Crystal	Symmetry	Functional	Mean atomic volume [Å^3/atom]
Mg-Ti-Pt compound MgTi$_{2}$Pt$_{9}$	P4/mmm, No. 123	DFT-r2SCAN	15.1
LiVIrGa	F-43m	DFT-r2SCAN	13.1
La-Ag-Hg compound LaAgHg	P-6m2, No. 187	DFT-r2SCAN	25.4
LaHf$_{2}$CuP$_{4}$ (lanthanum hafnium copper phosphide)	Cmcm, No. 63	DFT-r2SCAN	19.6